{"compound": "AlH3Br(ads) on Mo(110)", "method": "rev-vdW-DF2", "remark": "a bond is so stretched that an adsorbate may be little more than its pieces; some starts fell apart, so it may be short-lived", "smallest bond length between Al of the adsorbate and Mo of the surface [Å]": 2.62, "smallest bond length between Br of the adsorbate and Mo of the surface [Å]": 2.69, "smallest bond length between H of the adsorbate and Mo of the surface [Å]": 1.84, "intra-adsorbate Al–Br bond length [Å]": 2.81, "largest Al-H bond length inside the adsorbate [Å]": 1.85}